## cubic Hf3N4 (I-43d)
HSE06 with spin-orbit coupling results
excess of the least direct gap over the band gap by HSE06 with spin-orbit coupling: 0.00 eV
narrowing of HSE06's band gap by spin-orbit coupling: 0.12 eV

## barium copper tin selenide (Ama2, orthorhombic)
DFT-r2SCAN results
lattice thermal conductivity in its best direction at 300 K by the Boltzmann equation in r2SCAN: 1.36 W/(m K)

## CuAl2AsSe2 (I-4m2, tetragonal)
Boltzmann equation in r²SCAN+rVV10 results
ratio of the best direction's lattice thermal conductivity to the worst's at 300 K by the Boltzmann equation in r2SCAN: 2.07
lattice thermal conductivity in its worst direction at 300 K by the Boltzmann equation in r2SCAN: 5.22 W/(m K)
mean width of the phonons, as a share of their frequency, in r2SCAN with dispersion forces at 300 K: 1.2 %
mean lattice thermal conductivity at 300 K by the Boltzmann equation in r2SCAN: 8.96 W/(m K)

## inverse spinel diiron nickel tetraoxide(110) slab (Imma, orthorhombic)
r²SCAN+U results
ionization potential: 5.60 eV

## SrTcN3 (C2/c, monoclinic)
DFT-HSE06 results
calculated least direct gap: 2.61 eV

## Ca6MoO8(311) slab (Fm-3m, cubic)
DFT-r2SCAN results
surface energy: 1.27 J/m2

## tetragonal perovskite strontium tin oxide
r²SCANh results
calculated band gap: 3.50 eV
observed: SrSnO3 (Pnma): band gap = 4.0 eV (approximate value)

## YScO2(O2) (Cm)
DFT-r2SCAN results
volume: 11.7 Å³/atom